According to MACE-MPA-0 (machine-learned potential), a neutral vacancy on the nickel sublattice (v_Ni) in V7Ni [Im-3m, No. 229] (Ni-rich limit, 32-atom supercell) has a formation energy of 2.93 eV.

At the r²SCAN+D3(BJ) level, a neutral Au-on-Cu antisite (next to 2 Ag, 3 Au, 2 Cu and 3 Sn) in AgAu3Cu2Sn2 [Pm] (32-atom cell, from the pure elements) (remark: doubtful: it includes the strain energy of another functional's geometry) shows a formation energy of -0.27 eV.

At the WC level, neutral interstitial antimony (Sb_i) in In2PSb [Pm, No. 6] (supercell size: 24 atoms, reference: pure elements) (remark: doubtful: it includes the strain energy of another functional's geometry) shows a formation energy of 2.21 eV.

At the DFT-PBEsol level, neutral interstitial molybdenum (Mo_i) in Ti7MoCN3 [Cm, No. 8] (supercell size: 36 atoms, reference: pure elements) shows a formation energy of 3.86 eV.

At the LAK level, a neutral Ta vacancy (site 3 of 3) in Ta3W3Mo [Cm] (28-atom cell, from the pure elements) (remark: doubtful: it includes the strain energy of another functional's geometry) shows a formation energy of 3.54 eV.

At the rMS-RPBEl level, a neutral vacancy on the niobium sublattice (V_Nb) (14-fold site) in Ta2Nb2W7Mo [P3m1, No. 156] (supercell size: 36 atoms, reference: pure elements) (remark: doubtful: it includes the strain energy of another functional's geometry) shows a formation energy of 4.57 eV.

According to AM05, a neutral Se interstitial in Sn3Ge3Se5Te [P3m1] (36-atom cell, from the pure elements) (remark: doubtful: it includes the strain energy of another functional's geometry) has a formation energy of 1.59 eV.

According to optB86b-vdW, neutral antisite sodium on the palladium sublattice (Na_Pd) in a sheet of Na2PdCl6 (supercell size: 36 atoms, reference: pure elements) (remark: doubtful: it includes the strain energy of another functional's geometry) has a formation energy of 2.25 eV.

According to r²SCAN+SOC, neutral antisite copper on the germanium sublattice (Cu_Ge) in CuTiGe [P63mc, No. 186] (supercell size: 36 atoms, reference: pure elements) (remark: doubtful: it includes the strain energy of another functional's geometry) has a formation energy of 0.86 eV.

According to DFT-PBEsol, a neutral vacancy on the tellurium sublattice (V_Te) (site 1 of 2) in La4AsTe3 [R-3m, No. 166] (supercell size: 32 atoms, reference: pure elements) has a formation energy of 4.06 eV.

According to DFT-HSE06, neutral interstitial gallium (Ga_i) in Sc4GaAl3N8 [Cm, No. 8] (supercell size: 32 atoms, reference: pure elements) (remark: doubtful: it includes the strain energy of another functional's geometry) has a formation energy of 6.24 eV.

According to MACE-MPA-0+D3(BJ) (machine-learned potential), a neutral Te-on-S antisite (site 2 of 3) in Mo2S3Te [P-3m1] (36-atom cell, from the pure elements) has a formation energy of 1.25 eV.

According to PET-OMAD-S+D3(BJ) (machine-learned potential), a neutral vacancy on the hafnium sublattice (V_Hf) (site 2 of 2) in Hf3PtSe8 [P-3m1, No. 164] (supercell size: 36 atoms, reference: pure elements) has a formation energy of 7.09 eV.

At the MS1 level, a neutral vacancy on the iridium sublattice (V_Ir) in ZrTiFe2Ir2Al2 [P-4m2, No. 115] (supercell size: 32 atoms, reference: pure elements) (remark: doubtful: it includes the strain energy of another functional's geometry) shows a formation energy of 4.23 eV.

At the DFT-HSE06 level, a neutral vacancy on the indium sublattice (V_In) (site 3 of 4) in In8P7As [Pmmm, No. 47] (supercell size: 32 atoms, reference: pure elements) (remark: doubtful: it includes the strain energy of another functional's geometry) shows a formation energy of 2.46 eV.

According to DFT-r2SCAN, a neutral vacancy on the molybdenum sublattice (V_Mo) in WMo2CrN4 [P-6m2, No. 187] (supercell size: 32 atoms, reference: pure elements) has a formation energy of 0.18 eV.

According to DFT-r2SCAN, neutral interstitial boron (B_i) in Sr2Zn4GaSn3 [P-4m2, No. 115] (supercell size: 30 atoms, reference: pure elements) (remark: doubtful: it includes the strain energy of another functional's geometry) has a formation energy of 2.74 eV.

At the PET-MAD-S 1.6 (machine-learned potential) level, a neutral Al vacancy in Sr3Ga3Al2 [P21/m] (32-atom cell, from the pure elements) shows a formation energy of 1.46 eV.

At the DFT-PBEsol level, neutral interstitial yttrium (Y_i) in MgY4Te5 [I4/m, No. 87] (supercell size: 30 atoms, reference: pure elements) shows a formation energy of 2.01 eV.

According to SevenNet-l3i5 (machine-learned potential), a neutral O interstitial in Li4ZnN2 [R-3m] (28-atom cell, from the pure elements) (remark: doubtful) has a formation energy of -0.53 eV.

At the MACE-MPA-0 (machine-learned potential) level, a neutral vacancy on the gold sublattice (V_Au) (next to 1 Au, 5 Hf and 4 Rh) in Hf2RhAu3 [P4mm, No. 99] (supercell size: 24 atoms, reference: pure elements) shows a formation energy of 1.85 eV.

According to PET-OMat-S (machine-learned potential), neutral interstitial carbon (C_i) in Co8Ni [I4/mmm, No. 139] (Ni-rich limit, 27-atom supercell) has a formation energy of 0.56 eV.

At the DFT-PBEsol level, neutral antisite silicon on the gold sublattice (Si_Au) in BaAuIn2Si [I4mm, No. 107] (supercell size: 25 atoms, reference: pure elements) shows a formation energy of 1.27 eV.

According to GAM, a neutral vacancy on the arsenic sublattice (V_As) (site 2 of 4) in In6PAs4Sb [P3m1, No. 156] (supercell size: 36 atoms, reference: pure elements) (remark: doubtful: it includes the strain energy of another functional's geometry) has a formation energy of 1.73 eV.

At the PET-OMAD-S (machine-learned potential) level, a neutral vacancy on the palladium sublattice (V_Pd) in PtPdAuBi [F-43m, No. 216] (supercell size: 32 atoms, reference: pure elements) shows a formation energy of 0.20 eV.

According to PET-OMAD-S (machine-learned potential), a neutral La vacancy in LaPtSn [P31m] (27-atom cell, from the pure elements) has a formation energy of 3.32 eV.

According to r²SCAN+rVV10, a neutral He interstitial in Si [P21/m] (36-atom cell, from the pure elements) has a formation energy of 0.20 eV.

According to DFT-r2SCAN, a neutral N vacancy (site 3 of 6) in Hf6ZrCN6 [R3m] (56-atom cell, from the pure elements) (remark: doubtful) has a formation energy of 3.53 eV.

According to rev-vdW-DF2, a neutral vacancy on the lanthanum sublattice (V_La) in LaGaSe2 [Pmn21, No. 31] (supercell size: 32 atoms, reference: pure elements) (remark: doubtful: it includes the strain energy of another functional's geometry) has a formation energy of 6.32 eV.

At the DFT (LDA) level, neutral interstitial tellurium (Te_i) in RbTe [Pbam, No. 55] (Te-rich limit, 32-atom supercell) (remark: doubtful: it includes the strain energy of another functional's geometry) shows a formation energy of 0.52 eV.

According to optB88-vdW, a neutral vacancy on the lutetium sublattice (V_Lu) in Cs2LuAgCl6 [Fm-3m, No. 225] (supercell size: 40 atoms, reference: pure elements) (remark: doubtful: it includes the strain energy of another functional's geometry) has a formation energy of 9.67 eV.

At the BEEF-vdW level, neutral antisite titanium on the iron sublattice (Ti_Fe) in Ti2FeIr [Fm-3m, No. 225] (supercell size: 32 atoms, reference: pure elements) (remark: doubtful: it includes the strain energy of another functional's geometry) shows a formation energy of 0.59 eV.